Crystal  Space group  System  Functional  Calculated band gap [eV]
AlLuMgO4  No. 74  -  HSE06  5.02
YInGa2N4  I-4  -  r2SCAN  1.68
ZrPtAg2  Cmcm  on the lattice of ZrPtPd2  SOGGA  0.00
BiPb2Sr  No. 123  +0.8% (110) biaxial strain  sX-LDA  0.00